With RPA@r²SCAN, we obtain for PbHgSe2 [P3m1] a formation energy of -0.38 eV per atom.